Computed values

CsNbWO6 (space group Ima2, #46) by r2SCAN, for one domain at 0 K → magnitude of d_33 along [001] 28.9 pC/N
LiInSnTe4 (space group I-4, #82) by r2SCAN with spin-orbit coupling → r²SCAN single-axis weight of the spin polarisation at the bottom of the conduction band 50 %, spin splitting at the bottom of the conduction band with the r2SCAN meta-GGA 0.000 meV, spin splitting at the top of the valence band with the r2SCAN meta-GGA 18 meV, r²SCAN conduction-band-edge Rashba constant 0.10 eV Å, α_R (VBM, r2SCAN) 0.69 eV Å